Calculated properties

Within DFT (r2SCAN), a (001)-oriented surface of triclinic ZrHf$_{2}$Sc$_{8}$ (P-1) (13.7 Å thin film) is found to have a surface energy of 1.4 J m⁻².